PET-MAD-S 1.6+D3(BJ) (machine-learned potential) predicts that triclinic ordered ZrBr$_{1.5}$Cl$_{2.5}$ [P1] (-2% biaxial strain parallel to (001)) has an average volume per atom of 28.7 A^3/atom.
PBEsol gives cubic HgPd$_{2}$Ti [Fm-3m] (remark: without LO-TO splitting) a highest phonon wavenumber at q = 0 (without LO–TO splitting) of 178 cm^-1.
MACE-MPA-0+D3(BJ) (machine-learned potential) predicts that trigonal ordered BiTe$_{0.5}$Se$_{0.5}$ [P3m1] has an average volume per atom of 31.7 A^3/atom.
GFN1-xTB (tight binding) predicts that an isolated sheet of zirconium diselenide (uniaxial strain of +1.5% in the sheet plane, transverse to the shortest primitive vector) (remark: without LO-TO splitting) has a highest phonon wavenumber at q = 0 (without LO–TO splitting) of 204 cm^-1.
Experimentally, In0.5Al0.5N (alloy, wurtzite, P63mc) has an optical gap of 2.56 eV (film, sputtered on sapphire, degenerate n-type 10^20-10^21 cm-3, Burstein-Moss shifted). GW (G₀W₀@PBE) predicts that trigonal ordered In$_{0.5}$Al$_{0.5}$N [P3m1] (uniaxially strained by +1% along [0001]) has a calculated direct gap E$_{g}$,dir of 1.785 eV.
LDA gives orthorhombic HfMoSi [Pnma] (+1.5% biaxial strain parallel to (001)) a calculated VBM–CBM gap of 0.00 eV.
WC gives tetragonal In$_{2}$N$_{4}$ScY [P4/mmm] a calculated VBM–CBM gap of 0.00 eV.
WC predicts that tetragonal CNTaTi [P4/mmm] (remark: without LO-TO splitting) has a highest phonon wavenumber at q = 0 (without LO–TO splitting) of 627 cm^-1.
AM05 predicts that tetragonal Cd$_{2}$S$_{3}$Zn [I-4m2] (-3% biaxial strain parallel to (001)) has an average volume per atom of 22.8 A^3/atom.
PBE+D3(BJ) gives trigonal ordered TlGaS$_{0.75}$Se$_{1.25}$ [P3m1] (+2% biaxial strain parallel to (0001)) a strain energy per atom of 4.468 meV per atom and a mean biaxial stress (tension positive) of 1.429 GPa.
PBE gives trigonal ordered Mg$_{0.5}$Zn$_{0.5}$S$_{0.5}$Se$_{0.5}$ [P3m1] (+2% biaxial strain parallel to (0001)) a calculated VBM–CBM gap of 1.61 eV.
PBEsol predicts that MgP2O6 [P42/mnm] (remark: doubtful) has an enthalpy of formation of -2.10 eV/atom.
revPBE predicts that hexagonal PSbScV [P6$_{3}$mc] (shear strain of +2.25% between the [0001] and [11-20] directions) (remark: doubtful) has a D(E) averaged from about 0.2 eV below to about 0.2 eV above E$_{F}$ of 0.332 states/eV per atom.
PBE predicts that monoclinic HfN$_{3}$Zr$_{2}$ [P2$_{1}$/m] (uniaxially strained by +0.5% along [100]) has an average volume per atom of 12.0 A^3/atom.
LDA predicts that cubic titanium arsenide [Fm-3m] has an incompressibility of 137 GPa.
MACE-MPA-0 (machine-learned potential) predicts that monoclinic Al$_{6}$N$_{5}$P [Cm] has an incompressibility of 161 GPa.